- UCuLiS3 (Cmcm): DFT-HSE06 calculated minimum direct energy gap 2.34 eV
- C13H12BrCl2NO5 (P-1): r2SCAN+rVV10 energy separation between the two highest valence bands 0.00 eV